DFT results

- short-circuited Ru(0001)/Pca2_1-Hf0.5Zr0.5O2(111)/Ru(0001) heterostructure, 6 cation planes thick, ordered alloy, hcp Ru strained to fit the film, abrupt single-domain model, polarization counted from cubic fluorite, with Sr in place of all the outermost cations and 1 O removed for each outermost cation at its top interface, polarized away from the top interface, polarity named as it started, at the interface that the polarization points toward: r²SCAN+rVV10 (remark: not checked against measurements; the film didn't stay uniform, so its phase and any polarization are only the starting ones) areal number density of film Hf to electrode Ru contacts 13.3 per nm², length of the shortest contact between hafnium in the film and ruthenium in the electrode 3.02 Å, average Hf–Ru contact length (Hf in the film, Ru in the electrode) 3.33 Å